We ran SCAN on TiTaNbN3 in #44 ([010], [100] shear strain component = +3.6%) and found that its DOS within ~0.2 eV of E_F is 0.407 states/eV per atom.

When BaSe (Fm-3m) is measured, the formation enthalpy is -89 kcal/mol (298.15 K). When rock-salt BaSe in #225 is calculated with PW91, the E_f is -2.1 eV atom⁻¹.